Calculations on tetragonal Li2Mg30O39Zn8 (P-4m2) with r2SCAN yield a density of 4.19 g cm⁻³ and an energy of cohesion of 4.87 eV per atom.
With r2SCAN, we obtain for trigonal Mg3O2Zr9 (P321) a density of 5.38 g cm⁻³, a formation energy with respect to competing phases of 77 meV per atom, an energy of cohesion of 5.23 eV per atom and a DOS(EF) of 0.75 per eV per atom.
With r2SCAN, we obtain for RhPd2Au3Be4 (Amm2) a density of 12.45 g cm⁻³, a formation energy with respect to competing phases of 69 meV per atom, an energy of cohesion of 4.28 eV per atom and a DOS(EF) of 0.20 per eV per atom.
With r2SCAN, we obtain for RbK3PO3N (P213) a density of 2.69 g cm⁻³, a formation energy with respect to competing phases of 60 meV per atom and an energy of cohesion of 3.85 eV per atom.
With r2SCAN, we obtain for triclinic Al4CuNa3O8 (P1) a density of 3.22 g cm⁻³, a formation energy with respect to competing phases of 59 meV per atom and an energy of cohesion of 5.39 eV per atom.
With r2SCAN, we obtain for orthorhombic BeO2Zn (Pmc2_1) a density of 4.86 g cm⁻³ and a formation energy with respect to competing phases of 60 meV per atom.
Calculations on rhombohedral O8Sn2Ti3 (R32) with r2SCAN yield a density of 4.04 g cm⁻³, a formation energy with respect to competing phases of 66 meV per atom and an energy of cohesion of 6.00 eV per atom.
With r2SCAN, we obtain for Ru2Ge3 (Pbcn) a density of 9.19 g cm⁻³, a formation energy with respect to competing phases of -85 meV per atom and an energy of cohesion of 5.17 eV per atom. Measurements on it find a density of 9.23 g/cm³ (orthorhombic).